DFT results

YF$_3$ (yttrium fluoride) [Pm$\bar{3}$m, No. 221] was studied in PBE, where its effective mass of electrons equals 0.66 mₑ.